| crystal | space group | functional | result |
|---|---|---|---|
| PbIBr | Pnma | r2SCAN+rVV10 | density of states effective mass for electrons 1.9 m_0; conduction-band effective DOS at 300 K 6.4e+19 cm⁻³; gap to the next-higher conduction band 0.00 eV; effective hole mass 0.76 m_0; valence-band density-of-states effective mass 1.3 m_0; valence-band effective DOS at 300 K 3.6e+19 cm⁻³ |
| FeGaF5 | Immm | r2SCAN+U | density of states effective mass for electrons 0.51 m_0; conduction-band effective DOS at 300 K 9.1e+18 cm⁻³; gap to the next-higher conduction band in the same spin channel 0.66 eV; valence-band density-of-states effective mass 41 m_0; valence-band effective DOS at 300 K 6.6e+21 cm⁻³; spacing between the uppermost valence band and the next one of like spin 1.70 eV |
| Al2RhBr8 | C2/m | r2SCAN+rVV10 | density of states effective mass for electrons 8.2 m_0; conduction-band effective DOS at 300 K 5.9e+20 cm⁻³; gap to the next-higher conduction band in the same spin channel 0.35 eV; valence-band density-of-states effective mass 17 m_0; valence-band effective DOS at 300 K 1.7e+21 cm⁻³; spacing between the uppermost valence band and the next one of like spin 0.33 eV |
| C2H7N7O | P21/c | r2SCAN+rVV10 | density of states effective mass for electrons 12 m_0; conduction-band effective DOS at 300 K 1.1e+21 cm⁻³; gap to the next-higher conduction band 0.00 eV; effective hole mass 45 m_0; valence-band density-of-states effective mass 17 m_0; valence-band effective DOS at 300 K 1.7e+21 cm⁻³ |